| Compound | Space group | System | Functional | Remark | Result |
|---|---|---|---|---|---|
| ReNbSe4 | Pm | - | HSE06+D3(BJ) | - | calculated VBM–CBM gap 1.1 eV |
| In2Zn2YLa | P-3m1 | - | AM05 | doubtful: it includes the strain energy of another functional's geometry | E_f -0.4 eV/atom |
| Pd8SbSe2 | C2/m | (100)-oriented surface, 7.0 Å film | DFT-HSE06 | doubtful: the k-mesh, or the interpolation on it, may be too coarse | vacuum work function 4.8 eV |
| SnHfMg4O8 | F-43m | neutral Hf antisite on the Mg site, 28-atom cell | DFT-PBEsol | - | calculated largest Eg near the Fermi energy 1.964 eV; calculated gap between the highest occupied and lowest unoccupied levels 0.056 eV |